Calculated properties

Q: What does LAK on r2SCAN geometries give for an O atom (bonded to 1 In, 1 Ga and 1 Zn; 3.01 Å from the defect) at an O vacancy holding one H (charge -1; as H on metal; the missing O was bonded to 2 In and 1 Ga; nearest metals In at 1.9 Å, In at 2.5 Å, Ga at 3.1 Å, Ga at 3.7 Å and Ga at 3.8 Å) in amorphous InGaZnO4 (remark: such values missed their lab check; a learned potential made the glass; it may ionize in a larger cell; metals trap two of the electrons, and in HSE06 such forms are almost never as stable as charge +1)?
A: The quadrupole coupling C_Q of ¹⁷O is 4.73 MHz.